Computed values

compound; space group; method; result
Rb2Sc2Bi2Te; I4/mmm, No. 139; PET-OMat-S (machine-learned potential); volume 39.5 Å³ per atom
LaHg2Cd; Fm-3m, No. 225; PET-MAD-S 1.6 (machine-learned potential); "longitudinal speed of sound in a polycrystal 2.849 km/s; transverse speed of sound in a polycrystal 1.291 km/s; elastic Debye temperature 148.7 K"